DFT results

At the HSE06@PBE level, Mg₂SSe (P3m1, No. 156) shows a calculated band gap of 3.67 eV. At the rSCAN level, antiperovskite Co₃InN (under uniaxial strain of +2% in the [111] direction) shows a net magnetic moment of 0.66 μB/atom. At the PET-MAD-S 1.6 (machine-learned potential) level, GePb (F4̄3m, No. 216) shows a volume of 32.3 Å³/atom. At the vdW-DF2 level, HfO₄Zr (Pmmn, No. 59) ([100], [001] shear strain component = +4.5%) (remark: doubtful: the differences between the cells may be largely numerical noise or rounding) shows a mean electron effective mass of 1.00 m_e.